DFT results

PBE0-D3(BJ)/SMD//B3LYP-D4 with 12 explicit outer waters gives aqueous [WO2F3(H2O)]⁻ + H⁺ + e⁻ → [WOF3(OH)(H2O)]⁻ (remark: the method's mean absolute error on like measurements is 0.19 V) a standard reduction potential vs. SHE of -0.42 V. HSE06 ΔSCF gives a Ga atom (bonded to 1 H at 1.72 Å, 2 O at 1.95 to 2.03 Å and 2 Sb at 2.72 Å; 0.9 Å into the GaSb from the interface) in a stack of Al2O3 on gallium-terminated (001) GaSb (remark: atoms' shifts narrowly missed their lab check; one small model of the interface) a Ga 2p CLS vs. mean BE inside GaSb of 0.31 eV. optB88-vdW//rev-vdW-DF2 gives the reaction Si2H6* + F* → SiH3SiH2* + HF* on Ru/Si-terminated CsCl-type RuSi(110) precovered with 12.3 F per nm² (0.97 nm² cell) (remark: the same calculation in rev-vdW-DF2 missed its lab check on clean surfaces' barriers; the surface itself rearranges; the layer rearranges into a lower form than its reference; a pose with a barely broken bond is lower; an adsorbate has partly split; an adsorbed state may be short-lived; the layer has a lower arrangement that the search missed; may include a further rebuilding of the surface; only an estimate, as no saddle converged) an activation energy of the reverse reaction from the separately adsorbed products of 0.99 eV. HSE06 on r²SCAN geometries predicts that an O atom (bonded to 1 In, 1 Ga and 2 Zn; 2.84 Å from the defect) at interstitial H (charge +1; as a hydroxyl; nearest metals Zn at 2.4 Å, Zn at 2.4 Å, Zn at 2.4 Å, Zn at 2.6 Å and In at 2.7 Å) in amorphous In-Ga-Zn oxide (In:Ga:Zn = 1:1:4) (remark: such values missed their lab check; a learned potential made the glass; includes a lasting rearrangement of the glass) has an oxygen-17 quadrupolar coupling C_Q of 2.01 MHz. rev-vdW-DF2 gives the band of the Mo-Cl stretch of Cl bonded to Mo (mixed with the La-O stretch of O bonded to La and Mo; one mode per cell) at the reacting site after the step MoO2Cl2 → MoO2Cl* + Cl* on bare hexagonal La2O3(0001) (lateral cell size 1.2 nm²) (remark: the product may have lower forms) a mean bond length ⟨r⟩ of the stretching bonds of 2.290 Å. rev-vdW-DF2 predicts that subsurface interstitial N under the Si-terminated MnP-type RhSi(011) surface (lattice axes b < a < c, N coverage 5.1 nm⁻² (4 atoms per cell), most weakly bound adatom in its most stable site up to 2.15 Å deep, other adatoms remaining on the surface) (remark: this method missed its lab check on pure metals; reference state: metastable, as a structure with another adatom moved lies lower) has an energy relative to the adsorbed state N* of 0.48 eV. r²SCAN molecular dynamics predicts that the recoil ejection of HfBr from the surface of hydroxylated monoclinic HfO2(001), with 7.6 bridging OH per nm², then modified (OH replaced by Br: 5.7 per nm²) (15.82 eV recoil along the outward surface normal applied to HfBr as a unit, bridging ligands included, 4 Hf-O, 1 Hf-Br and 1 Br-Hf surface bonds, Hf 2.67 Å beneath the topmost atom, 1.06 nm² supercell, T = 0 K, single MD trajectory, fragment taken as the kicked atoms with any ligands carried along, less any that detached) (remark: may be off, as the trajectory didn't conserve energy well) has a normal kinetic energy of the departing fragment at 16.3 fs of 13.89 eV, a normal kinetic energy of the departing fragment at 31.3 fs of 11.06 eV, a normal kinetic energy of the departing fragment at 50.8 fs of 8.15 eV, a normal kinetic energy of the departing fragment at 71.8 fs of 5.96 eV, a normal kinetic energy of the departing fragment at 98.8 fs of 4.12 eV and a normal kinetic energy of the departing fragment at 128.8 fs of 2.83 eV. HSE06 on r²SCAN geometries gives an O atom (bonded to 1 In, 1 Ga and 1 Zn; to 3 In, 1 Ga and 1 Zn without the defect; 3.83 Å from the defect) at an O vacancy with one H 2.3 Å away (charge -1; as H on metal; the missing O was bonded to 3 In and 1 Ga; the metals nearest to the vacant site are In at 1.9 Å, In at 1.9 Å, Ga at 2.1 Å, In at 2.6 Å and Ga at 3.6 Å) in non-crystalline InGaZnO4 (remark: such values missed their lab check; a learned potential made the glass; it may ionize in a larger cell; metals trap two of the electrons, and in HSE06 such forms are almost never as stable as charge +1) an oxygen-17 quadrupolar coupling C_Q of 3.19 MHz. r2SCAN gives the Cl_{Se}–N_{Se} pair in ZnSe (zinc(II) selenide) (charge 0, atom: N with 4 Zn at 1.92 to 1.99 Å, part of the defect) a QTAIM atomic charge of N in the ground state of -1.44 e. r2SCAN predicts that the V_{Ge}–H_{i} pair in hexagonal germanium oxide (charge -1, C1 symmetry, atom: the defect's H, with 1 O as neighbours) has a maximum eigenvalue of the atom's 3×3 on-site Hessian block (all other atoms frozen) of 27.4 eV/Å², an on-site force constant along the intermediate principal axis (all other atoms fixed) of 5.22 eV/Å², a lowest eigenvalue of the single-atom Hessian (all other atoms frozen) of 2.84 eV/Å² and an EZP(H) − EZP(D) in the harmonic approximation of 84 meV. LDA gives an antiparallel bilayer of GaSe-type AlS on HfS2 sliding from AbC AccA to AbC BaaB stacking (sites lettered from the bottom, anions in capitals, strained to a common lattice) (remark: not checked against measurements) an in-plane lattice parameter a of 3.538 Å, a change in the electrostatic potential rise from the vacuum below to the vacuum above of -72.6 mV, a switchable 2D polarization (half the absolute change in out-of-plane dipole moment per unit area) of 0.322 pC/m, an E_barrier for interlayer sliding out of AbC AccA stacking of 22.79 meV per unit cell, a ΔE_slide/A out of AbC AccA stacking of 2.103 meV/Å^2 and an energy barrier to sliding out of AbC BaaB stacking of 3.76 meV per unit cell. rev-vdW-DF2 on r²SCAN+rVV10 geometries gives the reaction Al-O + H2 → Al-H + H-O of one molecule with one Al-O bond in glassy Zr2Al2O7 (lowest-lying among such bonds considered) (remark: the same calculation in r2SCAN+rVV10 missed its lab check on reaction energies; a learned potential made the glass; the search is unsure in glasses with a metal) a ΔrE relative to the infinitely separated molecule and glass, negative if exoergic of 0.90 eV. r²SCAN on HSE06 geometries gives the Ga_{Si}–S_{C} pair in 4H-silicon carbide (space group P6_3mc) (4H polytype, charge 0, spin 1/2, on the hexagonal site of C and the hexagonal site of Si, about C1 symmetry, nucleus: Si with 4 C at 1.87 to 1.89 Å, 3.1 Å from the atom with the most spin) (remark: may not be the lowest state of this charge; the cell is far too small for this state; sensitive to the k-mesh; rough, as it's sensitive to the k-mesh; the isotropic part lacks core polarization) an A_iso(²⁹Si) of -34.9 MHz and an anisotropic ²⁹Si hyperfine constant b (A∥ = a + 2b) of -1.32 MHz. HSE06 + one-dimensional multiphonon theory gives the P_{N}–Sc_{Ga} pair in GaN (gallium(III) nitride) (N↑ − N↓ equivalent to 1 μB at q = +1 and 0 μB at q = 0) (remark: the pair isn't bound at some charges; from an extrapolated curve; such values missed their lab check badly, and real capture can be far faster) a direct NMP hole capture cross section, 300 K, charge state 0 of 1.4e-16 cm², a direct NMP hole capture cross section, 150 K, charge state 0 of 2.2e-16 cm², a direct NMP hole capture cross section, 450 K, charge state 0 of 1.1e-16 cm², a hole capture coefficient Cp at 300 K by direct multiphonon capture, initial charge state 0 of 1.5e-09 cm³/s and an activation energy of the hole capture cross section near 300 K for charge state 0 of -0.02 eV. r2SCAN gives a Ga atom (neighbours O at 1.82, 1.89 and 1.94 Å; H at 1.60 Å; nearest metal Zn at 3.19 Å; 1.6 Å from the defect) at an O vacancy holding one H (charge -1; as H on metal; the missing O was bonded to 1 In, 1 Ga and 1 Zn; nearest metals Ga at 1.8 Å, Zn at 2.1 Å, In at 2.6 Å, Zn at 3.0 Å and Ga at 3.2 Å) in amorphous mixed oxide of indium, gallium and zinc in the atomic proportions 1:2:1 (remark: such values missed their lab check; a learned potential made the glass; it may ionize in a larger cell; metals trap two of the electrons, and in HSE06 such forms are almost never as stable as charge +1) a nuclear quadrupole coupling constant C_Q of ⁷¹Ga of -24.0 MHz and an electric field gradient asymmetry parameter of 0.68. HSE06 ΔSCF on r²SCAN+rVV10 geometries predicts that a Zr atom (bonded to 4 Cl, and to F of the surface) of intact adsorbed ZrCl4 on β-phase Si3N4(0001) with F and NH densities of 6.0 and 6.0 per nm² (surface coverage 0.67 nm⁻²) (remark: not checked against measurements; less sure, as electrons probably drifted into a level that the hole pulls down; less sure for a transition metal in a compound) has a XPS chemical shift of Zr 3d5/2 vs. Zr bonded to 4 Cl in ZrCl4(g) of -1.11 eV.